First-principles data

Formula; System; Method; Remark; Result
the reaction Ru(PhEt)(chd)* → Ru(cyclo[CH2CHCHCHCHCH])(PhEt)* + H* on Ru(10-15) precovered with 5.9 NH per nm²; 1.69 nm² cell, PhEt: ethylbenzene, chd: 1,3-cyclohexadiene; harmonic transition-state theory on RPBE//rev-vdW-DF2; "a bond is so stretched that an adsorbate may be little more than its pieces; the layer rearranges into a higher form than its reference, and a lower one may exist; an adsorbate's ring lies on the surface, and has nearly left its metal; it may split as it lands; the barrier may be far too high, as the path may not begin at the reactant's lowest pose; the search may have missed a lower arrangement of the layer; the barrier may be too low, as DFT didn't follow the whole path; may be too fast, as any rise to the separated fragments isn't counted; the reactant is unbound in this method, so this means little"; "log10(k_f/s⁻¹) at 200 °C 4.8; log10(k_f/s⁻¹) at 300 °C 6.2; log10(k_f/s⁻¹) at 400 °C 7.2"
reaction Ir(C2H4)2(Cp)* → Ir(C2H4)(Cp)* + C2H4* on Ir(111) precovered with 1.2 (Cp) per nm²; 1.61 nm² of surface per periodic cell; harmonic transition-state theory on r2SCAN+rVV10//rev-vdW-DF2; "the same calculation in rev-vdW-DF2 missed its lab check on clean surfaces' barriers; no saddle was found on the path; may be too fast, as any rise to the separated fragments isn't counted"; "log10(k_f/s⁻¹) at 200 °C -0.2; log10(k_f/s⁻¹) at 300 °C 2.7; log10(k_f/s⁻¹) at 400 °C 4.8; common logarithm of the reaction probability per surface collision from the gas phase at 300 °C, layer blocking not included -5.8"
H2_ad → 2 H_ad on Mo(321) with a preadsorbed O layer of 10.8 atoms nm⁻²; 1.11 nm² of surface per periodic cell; harmonic transition-state theory on r2SCAN+rVV10//rev-vdW-DF2; the same calculation in rev-vdW-DF2 missed its lab check on clean surfaces' barriers; "log10(k_f/s⁻¹) at 200 °C 11.7; log10(k_f/s⁻¹) at 300 °C 11.9; log10(k_f/s⁻¹) at 400 °C 12.1; common logarithm of the reaction probability per surface collision from the gas phase at 300 °C, layer blocking not included 0.0"
the reaction Rh(CH2CHCH2)3* → Rh(CH2CHCH2)2(CH2CHCH)* + H* on Rh(100); -; harmonic transition-state theory on rev-vdW-DF2; "this method missed its lab check on barriers; a bond is so stretched that an adsorbate may be little more than its pieces; it probably has a faster way to split"; "log10(k_f/s⁻¹) at 200 °C 11.5; log10(k_f/s⁻¹) at 300 °C 11.8; log10(k_f/s⁻¹) at 400 °C 12.0; log10 of the reverse reaction rate per site in s⁻¹ at unit coverages and 300 °C 6.3"